Simulation summary

Calculations on Ti4SnC2Se in P-6m2 with r²SCAN+rVV10 yield a density of states within about 0.2 eV of the Fermi level of 0.426 states/eV per atom.
Calculations on PdNi2Al3 in P4/mmm with DFT-r2SCAN yield a density of states within about 0.2 eV of the Fermi level of 0.379 states/eV per atom.
With DFT-HSE06, we obtain for the (110) surface of ScHfN2 in P4/mmm (4.5 Å film) a density of states within about 0.2 eV of the Fermi level of 0.316 states/eV per atom.
Calculations on a (0001)-oriented surface of MnAu3 in P6_3/mmc (t_film = 9.4 Å) with optPBE-vdW (remark: not the ground state; doubtful) yield a density of states within about 0.2 eV of the Fermi level of 0.621 states/eV per atom and a spin polarisation near the Fermi level of -36.91 %.
Calculations on a (10-10) surface slab of AuBi (roughly 12 Å in thickness, outermost Bi sites occupied by Pb) with DFT-HSE06 yield a density of states within about 0.2 eV of the Fermi level of 0.288 states/eV per atom.
Calculations on a (100)-oriented surface of LaIrAl3 in I4mm (t_film = 4.3 Å) with DFT-HSE06 yield a density of states within about 0.2 eV of the Fermi level of 0.417 states/eV per atom.
With vdW-DF-C09, we obtain for Rh5Cu in C2/m a density of states within about 0.2 eV of the Fermi level of 1.602 states/eV per atom.
With DFT-HSE06, we obtain for the (0001) surface of Ir3Al4 in R-3m (13.5 Å film) a density of states within about 0.2 eV of the Fermi level of 0.376 states/eV per atom.
With SOGGA, we obtain for MnFe2Ni3 in C2/m a density of states within about 0.2 eV of the Fermi level of 1.160 states/eV per atom, a spin polarisation near the Fermi level of -55.25 % and a largest spin moment on one atom of 3.119 μB.
Calculations on a (100)-oriented surface of CaCoNiSi2 in I-4m2 (t_film = 5.8 Å) with rMS-RPBEl yield a density of states within about 0.2 eV of the Fermi level of 0.588 states/eV per atom.
With r²SCAN+SOC, we obtain for a (110)-oriented surface of Ag4Zn in C2/m (t_film = 10.2 Å) a density of states within about 0.2 eV of the Fermi level of 0.308 states/eV per atom.
With DFT-PBEsol, we obtain for a sheet of NbS2 in R3m (2 layers) a density of states within about 0.2 eV of the Fermi level of 0.625 states/eV per atom.
Calculations on a (010)-oriented surface of LaYPt2 in Amm2 (t_film = 11.5 Å) with r²SCAN+SOC yield a density of states within about 0.2 eV of the Fermi level of 0.713 states/eV per atom.
Calculations on MgZrRh in P4/nmm with DFT-PBEsol yield a density of states within about 0.2 eV of the Fermi level of 0.546 states/eV per atom, a shear modulus (Hill average) of 55.19 GPa, a Young's modulus (Hill average) of 137.3 GPa, an elastic constant C11 of 179.3 GPa, an elastic constant C12 of 80.24 GPa and an elastic constant C13 of 58.13 GPa.
Calculations on a (001)-oriented surface of Y5Ir2 in C2/c (t_film = 10.6 Å) with r²SCAN+SOC yield a density of states within about 0.2 eV of the Fermi level of 0.954 states/eV per atom.
With N12, we obtain for a (110)-oriented surface of V2MoMn in F-43m (t_film = 4.2 Å) a density of states within about 0.2 eV of the Fermi level of 1.277 states/eV per atom.
Calculations on a (311)-oriented surface of simple cubic Po (t_film = 5.0 Å) with r²SCAN+D3(BJ) yield a density of states within about 0.2 eV of the Fermi level of 0.655 states/eV per atom.
With optB86b-vdW+SOC, we obtain for CmAs in Fm-3m a density of states within about 0.2 eV of the Fermi level of 0.240 states/eV per atom, a largest spin moment on one atom of 6.418 μB and a largest orbital moment on one atom, in size of 0.110 μB.
With HISS, we obtain for Mn3Rh in Pm-3m a density of states within about 0.2 eV of the Fermi level of 0.611 states/eV per atom and a mean Fermi velocity of 5.657 10⁵ m/s.
Calculations on a (010)-oriented surface of ordered InP0.5Sb0.5 in P2_1/m (t_film = 8.3 Å) with DFT-HSE06 (remark: doubtful) yield a density of states within about 0.2 eV of the Fermi level of 0.349 states/eV per atom.
With DFT-PBEsol, we obtain for a (110) surface slab of VNi5 (parent-cubic {311} orientation, thickness of about 9 Å, with replacement of the outermost nickel by cobalt) (remark: doubtful) a density of states within about 0.2 eV of the Fermi level of 1.205 states/eV per atom, a spin polarisation near the Fermi level of -42.59 % and a largest spin moment on one atom of 1.657 μB.
With DFT-r2SCAN, we obtain for the (0001) surface of Ag3Te in P63/mmc (9.5 Å film) a density of states within about 0.2 eV of the Fermi level of 0.234 states/eV per atom.
With DFT-r2SCAN, we obtain for ScGe2 in Cmcm a density of states within about 0.2 eV of the Fermi level of 0.377 states/eV per atom.
Calculations on a (010)-oriented surface of NiCuAl in Cmcm (t_film = 17.6 Å) with DFT-PBEsol yield a density of states within about 0.2 eV of the Fermi level of 0.415 states/eV per atom.